Calculated properties

| compound | case | method | remark | shortest bond length Zn-O [Å] | longest bond length Zn-O [Å] | bond length Zn-O (to the adsorbate) [Å] |
|---|---|---|---|---|---|---|
| bare wurtzite ZnO(10-10) | surface Zn atom (bonded to 3 O, and to O of the adsorbate; level with the adsorbate-free surface's top heavy atom) beside intact adsorbed MoO2Cl2, coverage 0.75 per nm² | r2SCAN+rVV10 | partly dissociated, with a bond stretched by over 18%; at best metastable, as a reacted form is lower | 1.86 | 2.00 | 1.98 |